- Hf(HN(CH3)2)(N(CH3)2)N adsorbed on Hf/N-terminated HfN(100): rev-vdW-DF2 (remark: the program warned about an electronic state) closest Hf(ads)–N(surf) contact 2.20 angstrom, shortest bond from adsorbate Hf to surface Hf 3.02 angstrom, closest N(ads)–Hf(surf) contact 2.02 angstrom, maximum Hf–N bond distance in the adsorbate 2.34 angstrom, maximum C–N bond distance in the adsorbate 1.48 angstrom
- gaseous Zn(NiPr2)⁺, triplet, cation of: (diisopropylamido)zinc: PBE0-D3(BJ)//ωB97X-D3(BJ) (remark: the singlet is spin-contaminated, so the true gap may differ much; a ground state's spin is unsure; the ion is at best metastable) electronic energy of the singlet state with respect to the triplet state 0.09 eV
- w-AlN with a 180° domain wall on (10-10), the zigzag inversion boundary IDB*, at -1% biaxial strain across the polar axis: LDA on r²SCAN+rVV10 geometries (remark: not checked against measurements) domain wall energy 279.8 mJ/m², DW migration barrier (whole wall, one step) 579.5 mJ/m²
- a single Ni adatom at a close-packed step of Mo(110): r²SCAN+rVV10 (remark: this method missed its lab check on metal adatoms; the slab's magnetism may be an artefact) E_ads at the step foot (vs. free atom, negative = bound) -4.984 eV
- IrCl(CO)3/O3 thermal ALD process for Ir on Ir(111), doses: 10 Pa for 2 s then 100 Pa for 10 s, with 5 s purges: a mean-field microkinetic model on optB88-vdW//rev-vdW-DF2 (worse than guessing on published processes) (remark: this model missed its lab check; the model has no sink for the precursor's carbon, so any that stays limits growth; saturation is unsure, as dense layers rebuild the surface; unlimited, CVD-like growth from an endless supply of gas; the outcome rests on a by-product's vapour pressure, which is very unsure) net Ir GPC at 400 °C 2000 atoms/nm²
- Ba + Os system (two neutral atoms in free space), lowest electronic state found, head-on collision, by centre-of-mass energy: scalar-relativistic MP2 (remark: not checked against measurements; lacks spin-orbit coupling, which matters here) closest-approach distance at 30 eV 1.494 angstrom, closest-approach distance at 100 eV 1.253 angstrom
- zinc blende Al0.83Sc0.17N doped with 33.3% Ga on the cation sites, stress-free, one quasi-random Al24Ga16Sc8N48 cell: LDA lattice constant a 4.457 angstrom
- 4H-silicon carbide, substitutional rhodium impurity at the silicon site, on the 2b site with 4 C neighbours at a mean 1.89 Å: r2SCAN r_min(Rh–C), charge state q = +1 1.98 angstrom, displacement of Rh from the lattice site in charge state +1 0.02 angstrom, r_min(Rh–C), charge state q = 0 2.01 angstrom, displacement of Rh from the lattice site in charge state 0 0.02 angstrom, r_min(Rh–C), charge state q = -1 2.02 angstrom, displacement of Rh from the lattice site in charge state -1 0.02 angstrom
- Hf(OiPr)4 adsorbed on amorphous SiO2 with 4.1 OH per nm², coverage 0.34 per nm², reacted: split into HfC9H21O3 (on O) and C3H7O (on Si), 1 Hf-O bond opened: ωB97M-V//r²SCAN+rVV10 (remark: the same calculation in r2SCAN+rVV10 missed its lab check; one small patch, and a learned potential made the glass; counts from the monomer, though the vapour can be largely dimers; the surface is metastable, as it has a lower form; other products may be lower) reactive adsorption energy relative to the gas-phase molecule (negative = exothermic) -2.06 eV
- amorphous mixed oxide of indium, gallium and zinc in the atomic proportions 2:1:1, O atom (bonded to 4 In at 2.14 to 2.55 Å), defect-free, quenched sample 4: HSE06 on r²SCAN geometries (remark: such values missed their lab check; a learned potential made the glass) ¹⁷O quadrupolar coupling constant C_Q 2.96 MHz
- c-silicon, interstitial silicon, charge +2, Td symmetry, atom: the defect's Si, with 10 Si as neighbours: RPBE at r²SCAN's lattice highest local vibrational mode (LVM) frequency with only this atom allowed to move (64-site supercell, single-k-point sampling) 244 cm-1
- SiI4 on fluorinated monoclinic HfO2(-111) with 18.3 F/nm², coverage 0.76 per nm², intact: ωB97M-V//r²SCAN+rVV10 (remark: not checked against measurements; the surface is metastable, as it has a lower form) E_ads (negative for stable adsorption) -0.68 eV
- gas-phase dissociation As(OEt) → As + OEt: B2GP-PLYP-D3(BJ)//ωB97X-D3(BJ) (remark: not checked against measurements; a structure keeps a stray imaginary mode) bond dissociation energy at 0 K 2.74 eV
- the gas-phase dissociative electron attachment e⁻ + TaCl5(OH2) → TaCl4(OH2)⁻ + Cl: r²SCAN-D4//ωB97X-D3(BJ) (remark: not checked against measurements) thermochemical onset at 0 K 2.28 eV
- polar orthorhombic ZrO2 with Ti substituting for 6.25% of the cations, (111) film at 0% biaxial strain, one quasi-random Zr30Ti2O64 cell, single domain, axis 1 the long one and 3 along the polarization as counted from fluorite: PBEsol (remark: not checked against measurements) elastic stiffness C44 78 GPa, elastic stiffness C55 75 GPa, elastic stiffness C66 116 GPa
- S + Tl system (two neutral atoms in free space), lowest electronic state found: scalar-relativistic r²SCAN energy gap between the two lowest electronic configurations found at 0.3 Å 0.01 eV, energy gap between the two lowest electronic configurations found at 0.35 Å 0.43 eV, energy gap between the two lowest electronic configurations found at 0.4 Å 0.48 eV, energy gap between the two lowest electronic configurations found at 0.45 Å 0.09 eV, energy gap between the two lowest electronic configurations found at 0.5 Å 0.52 eV, energy gap between the two lowest electronic configurations found at 0.6 Å 0.46 eV
- the gas-phase ion-pair formation e⁻ + C2HF → C2F⁺ + H⁻ + e⁻, parent molecule: fluoroacetylene: PBE0-D3(BJ)//ωB97X-D3(BJ) (remark: not checked against measurements) thermochemical onset at 0 K 16.07 eV
- gas-phase dissociative ionization e⁻ + GaMe(OSiMe3) → Ga(OSiMe3)⁺ + CH3 + 2 e⁻: PBE0-D3(BJ)//ωB97X-D3(BJ) (remark: not checked against measurements) thermochemical onset at 0 K 9.51 eV
- gaseous ScCp2(hmds), hmds: bis(trimethylsilyl)amido: PBE0-D3(BJ) total dipole moment 1.33 D, energy of the highest-lying occupied molecular orbital -5.83 eV, computed E_LUMO − E_HOMO 4.59 eV, ZPE 1043.3 kJ mol⁻¹, standard molar entropy S°_m(298 K) 706 J/(mol K), harmonic wavenumber of the most intense infrared absorption 807 cm-1
- NH2* + O* → NH* + OH* step on the (110) surface of CoAl with mixed Al/Co termination: harmonic transition-state theory on r²SCAN+rVV10//rev-vdW-DF2 (remark: the same calculation in rev-vdW-DF2 missed its lab check on barriers; a lower minimum lies just before the saddle; the slab's lower magnetic state isn't used) log10 of the forward rate constant in s⁻¹ at 200 °C, per site at unit coverages 5.3, log10 of the forward rate constant in s⁻¹ at 300 °C, per site at unit coverages 6.7, log10 of the forward rate constant in s⁻¹ at 400 °C, per site at unit coverages 7.6
- perovskite RbTaO3, stress-free, space group Amm2, pseudocubic axes a ≤ b ≤ c: r²SCAN+rVV10 (remark: this method missed its lab check; functionals disagree on whether it's polar; the cell is polar, so this may be a frozen ferroelectric's response; one mode may be slightly unstable; the soft mode is very sensitive to the pseudopotentials) frequency of the soft mode polarized along a 16 cm-1, frequency of the b-polarised soft phonon 120 cm-1, frequency of the c-polarised soft phonon 120 cm-1, soft-mode fraction of the ionic dielectric constant along a 1, soft-mode share of the b-axis lattice permittivity 0.64, soft-mode share of the c-axis lattice permittivity 0.13
- an adatom of Ge on free-standing monolayer 2H-MoS2: r²SCAN+rVV10 with spin–orbit coupling (remark: such values missed their lab check) (2+/+) thermodynamic transition level above the valence band edge 0.01 eV, (2+/+) thermodynamic transition level below the conduction band edge 1.72 eV, charge-state transition energy E(+2/+1) on the absolute vacuum scale -6.11 eV, (+/0) thermodynamic transition level above the valence band edge 0.85 eV, (+/0) thermodynamic transition level below the conduction band edge 0.88 eV, charge-state transition energy E(+1/0) on the absolute vacuum scale -5.27 eV
- Al3Nb (I4/mmm), randomly placed Al vacancies, D022 structure, 12.0 per 100 lattice sites, or 16% of the Al sites, atoms at rest, averaged over directions: r²SCAN + Kubo-Greenwood on PBEsol geometries (remark: not checked against measurements; the host has few or slow carriers, so it may be off severalfold; the lattice partly rebuilt itself on relaxing; a cell changed shape, which a film might not allow; not fully relaxed) residual electrical resistivity 251 micro-ohm cm, residual resistivity per unit defect concentration 21 μΩ cm per % of sites
- amorphous mixed oxide of indium, gallium and zinc in the atomic proportions 4:2:3, Ga atom (bonded to 5 O; 4.00 Å from the defect) at interstitial H (charge -1; as a hydroxyl; nearest metals Zn at 2.3 Å, Ga at 2.3 Å, Zn at 2.6 Å, Zn at 2.7 Å and In at 2.7 Å): r2SCAN (remark: not checked against measurements; a learned potential made the glass; metals trap two of the electrons, and in HSE06 such forms are almost never as stable as charge +1; without the cell's charged background, about 0.2 eV higher per unit of positive charge; with the core hole its sign may differ) initial-state Ga 1s core-level binding energy shift relative to the Ga average in the defect-free film -0.20 eV, initial-state ΔBE(Ga 1s) vs. the same atom without the defect 0.05 eV
- gaseous S(OMe)2⁻, doublet, anion of: dimethoxosulfur: ωB97X-D3(BJ) S–O distance (center to ligand) 1.859 angstrom, θ_O-S-O 160 degrees
- amorphous Sc2O3, one H2O molecule: r²SCAN+rVV10 (remark: not checked against measurements; a learned potential made the glass; for the intact gas, which may also react with the glass) energy of solution at the energetically preferred site (w.r.t. the free gas, negative means bound, median of 5 model cells) -0.18 eV, solution energy E_sol including ZPE at the lowest-energy site (vs. the free gas, negative = bound, median of 5 cells) -0.10 eV
- clean platinum (111) surface, full inhibitor layer of trimethoxy(propyl)silane (bound by Si(nPr)(OMe)3 → SiC6H15O3* + ½ H2), 1.67 nm² cell, 1.8 molecules per nm²: optB88-vdW//r²SCAN+rVV10 (remark: r2SCAN+rVV10 missed its lab check on layers' densities and losses) average reaction energy per molecule -0.93 eV, reaction energy of re-inserting the least stable molecule into the layer -0.93 eV
- IGZO (P2/m), hafnium–lithium complex (Hf_In–Li_Zn), with its cations ordered, in its lowest form at each charge: HSEsol (remark: the supercell may bias an open shell's anisotropy; not checked against measurements) lowest principal value of the elastic dipole tensor for q = +1, E_F = E_VBM (positive = expansive) -3.2 eV, P_2 (principal elastic dipole components ordered P_1 ≤ P_2 ≤ P_3, positive = expansive), q = +1, E_F = E_VBM -1.0 eV, P_1 in the +1 charge state for E_F = E_v (elastic dipole principal values ordered P_1 ≥ P_2 ≥ P_3, positive for dilatation of the crystal) -0.2 eV
- RuAl(110) (clean surface), C atom (in C5H5; bonded to H and 2 C, and to Ru of the surface; one of 5 alike) of reacted MgCp2 (split into C5H5Mg (on Al and Ru) and C5H5 (on Ru)), coverage 1.00 per nm²: r²SCAN on r²SCAN+rVV10 geometries (remark: other products may be lower) Q_Bader of C (ground state) -0.11 e, final-state partial charge on C from Bader analysis, including the charge of the core hole -1.22 e, screening electrons gained by the adsorbate with the core hole (Bader count, which overstates charge transfer) 0.83, max–min spread in initial-state C 1s chemical shifts among like atoms 0.32 eV
- aqueous oxidation of the Si-Si bond of Si(SiH3)(NH2)(OH)-SiH3 (a cluster model of silicon with nitrogen) by H2O2, 3 further explicit waters, etchant at 1 mol/L, multistep oxidation: LC-ωPBE-D3(BJ)/SMD//B3LYP-D4 (remark: this method missed its lab check; the change with temperature is unreliable) log10 k (Eyring, per bond, k in s⁻¹, 80 °C, 1 M etchant) 0.1
- GaAs(110) (clean surface), C atom (in C2H5; bonded to 2 H and C, and to Ga of the surface) of reacted ZnEt2 (split into C2H5Zn (on As) and C2H5 (on Ga)), coverage 0.74 per nm²: PBEsol ΔSCF on r²SCAN+rVV10 geometries (remark: its lab check passed, but had no case like this; other products may be lower) BE(C 1s) relative to E_vac of the surface prior to adsorption (single-line experimental calibration) 288.23 eV
- CH3NH* dissociation into CH2NH* and H* on the Si-terminated C49-TiSi2(021) surface (a < c < b): rev-vdW-DF2 (remark: not checked against measurements; the surface itself rearranges) Δ_rE for separately adsorbed species 0.58 eV